DFT results

Within HISS, interstitial H in amorphous In-Ga oxide (In:Ga = 1:2) (remark: a learned potential made the glass; not checked against measurements; some of its traps are shallow in r2SCAN, and may ionise in a larger cell) is found to have a standard deviation σ across sites of the energy of H bound as O–H beside two trapped electrons with respect to hydridic H, both at charge -1 of 0.40 eV.
Within HSE06 (relaxed in HSE06), amorphous indium gallium zinc oxide (In:Ga:Zn = 1:1:2 in atomic ratio) with interstitial hydrogen (remark: a learned potential made the glass; not checked against measurements; some of its traps are shallow in r2SCAN, and may ionise in a larger cell) is found to have a standard deviation σ across sites of the energy of H bound as O–H beside two trapped electrons with respect to hydridic H, both at charge -1 of 0.33 eV.
amorphous indium gallium zinc oxide (In:Ga:Zn = 1:3:2 in atomic ratio) with interstitial hydrogen was studied in HSE06 (remark: a learned potential made the glass; not checked against measurements; some of its traps are shallow in r2SCAN, and may ionise in a larger cell), where its standard deviation σ across sites of the energy of H bound as O–H beside two trapped electrons with respect to hydridic H, both at charge -1 equals 0.36 eV.
hydrogen interstitial (H_i) in amorphous In-Zn oxide with In:Zn = 2:1 was studied in HSE06 (remark: a learned potential made the glass; not checked against measurements; some of its traps are shallow in r2SCAN, and may ionise in a larger cell), where its standard deviation σ across sites of the energy of H bound as O–H beside two trapped electrons with respect to hydridic H, both at charge -1 equals 0.58 eV.
hydrogen interstitial (H_i) in amorphous Ga-Zn oxide with Ga:Zn = 1:1 was studied in HISS (remark: a learned potential made the glass; not checked against measurements; some of its traps are shallow in r2SCAN, and may ionise in a larger cell), where its standard deviation σ across sites of the energy of H bound as O–H beside two trapped electrons with respect to hydridic H, both at charge -1 equals 0.47 eV.
Within DD-PBE0, hydrogen interstitial (H_i) in amorphous Ga-Zn oxide with Ga:Zn = 1:2 (remark: a learned potential made the glass; not checked against measurements; some of its traps are shallow in r2SCAN, and may ionise in a larger cell) is found to have a standard deviation σ across sites of the energy of H bound as O–H beside two trapped electrons with respect to hydridic H, both at charge -1 of 0.28 eV.
Within r2SCAN, hydrogen interstitial (H_i) in amorphous In-Zn oxide with In:Zn = 1:5 (remark: a learned potential made the glass; not checked against measurements; some of its traps are shallow in r2SCAN, and may ionise in a larger cell) is found to have a standard deviation σ across sites of the energy of H bound as O–H beside two trapped electrons with respect to hydridic H, both at charge -1 of 0.37 eV.
H interstitial in low-density amorphous InGaZnO4 (5.24 g/cm³) was studied in HSE06 (remark: a learned potential made the glass; not checked against measurements; some of its traps are shallow in r2SCAN, and may ionise in a larger cell), where its standard deviation σ across sites of the energy of H bound as O–H beside two trapped electrons with respect to hydridic H, both at charge -1 equals 0.38 eV.
amorphous indium gallium zinc oxide (In:Ga:Zn = 2:1:2 in atomic ratio) with interstitial hydrogen was studied in DD-PBE0 (remark: a learned potential made the glass; not checked against measurements; some of its traps are shallow in r2SCAN, and may ionise in a larger cell), where its standard deviation σ across sites of the energy of H bound as O–H beside two trapped electrons with respect to hydridic H, both at charge -1 equals 0.34 eV.
Within HSE06, amorphous indium gallium zinc oxide (In:Ga:Zn = 2:1:1 in atomic ratio) with interstitial hydrogen (remark: a learned potential made the glass; not checked against measurements; some of its traps are shallow in r2SCAN, and may ionise in a larger cell) is found to have a standard deviation σ across sites of the energy of H bound as O–H beside two trapped electrons with respect to hydridic H, both at charge -1 of 0.42 eV.
hydrogen interstitial (H_i) in amorphous In-Ga oxide with In:Ga = 2:1 was studied in r2SCAN (remark: a learned potential made the glass; not checked against measurements; some of its traps are shallow in r2SCAN, and may ionise in a larger cell), where its standard deviation σ across sites of the energy of H bound as O–H beside two trapped electrons with respect to hydridic H, both at charge -1 equals 0.42 eV.
hydrogen interstitial (H_i) in amorphous In-Ga oxide with In:Ga = 3:1 was studied in HSE06 (remark: a learned potential made the glass; not checked against measurements; some of its traps are shallow in r2SCAN, and may ionise in a larger cell), where its standard deviation σ across sites of the energy of H bound as O–H beside two trapped electrons with respect to hydridic H, both at charge -1 equals 0.64 eV.
Within HSE06 (relaxed in HSE06), interstitial H in amorphous In-Ga-Zn oxide (In:Ga:Zn = 3:1:1) (remark: a learned potential made the glass; not checked against measurements; some of its traps are shallow in r2SCAN, and may ionise in a larger cell) is found to have a standard deviation σ across sites of the energy of H bound as O–H beside two trapped electrons with respect to hydridic H, both at charge -1 of 0.37 eV.
Within HSE06, amorphous indium gallium zinc oxide (In:Ga:Zn = 1:1:4 in atomic ratio) with interstitial hydrogen (remark: a learned potential made the glass; not checked against measurements; some of its traps are shallow in r2SCAN, and may ionise in a larger cell) is found to have a standard deviation σ across sites of the energy of H bound as O–H beside two trapped electrons with respect to hydridic H, both at charge -1 of 0.39 eV.
interstitial H in amorphous In-Ga oxide (In:Ga = 1:1) was studied in HSE06 (relaxed in HSE06) (remark: a learned potential made the glass; not checked against measurements; some of its traps are shallow in r2SCAN, and may ionise in a larger cell), where its standard deviation σ across sites of the energy of H bound as O–H beside two trapped electrons with respect to hydridic H, both at charge -1 equals 0.35 eV.
Within DD-PBE0, amorphous indium gallium zinc oxide (In:Ga:Zn = 3:2:1 in atomic ratio) with interstitial hydrogen (remark: a learned potential made the glass; not checked against measurements; some of its traps are shallow in r2SCAN, and may ionise in a larger cell) is found to have a standard deviation σ across sites of the energy of H bound as O–H beside two trapped electrons with respect to hydridic H, both at charge -1 of 0.46 eV.